{"compound": "Fe₂VS₄", "space_group": "Pc, #7", "method": "r2SCAN+rVV10", "volume [Å³ per atom]": 16}